r²SCAN predicts that ZrCo<sub>4</sub>Al<sub>8</sub> (I4/mmm, tetragonal) has a net moment of 0.00 μB per atom.

r²SCAN+rVV10 predicts that Bi<sub>2</sub>NBr<sub>2</sub>F (P-4m2, tetragonal) has a net moment of 0.00 μB per atom.